* PdGa5 (space group I4/mcm), Au substituting for Pd, 1 in 4: AM05 energy of substitution 1.23 eV